| Crystal | Symmetry | Method | Result |
|---|---|---|---|
| KCo3Fe(PO4)3 | Pnnm | r2SCAN+U | saturation magnetic polarisation J_s 0.33 T |
| Rb2UBr4F2 | C2/m | r2SCAN+U | saturation magnetic polarisation J_s 0.083 T |
| C6H14CuO8 | P21/c | r2SCAN+rVV10 | saturation magnetic polarisation J_s 0.050 T |
| Sc6RuPd | I4/mmm | DFT-r2SCAN | saturation magnetic polarisation J_s 0.25 T; degree of spin polarisation at the Fermi energy 54 % |